According to PET-OMat-S (machine-learned potential), AuCu2Sn in Amm2 has an average volume per atom of 16.5 Å3/atom.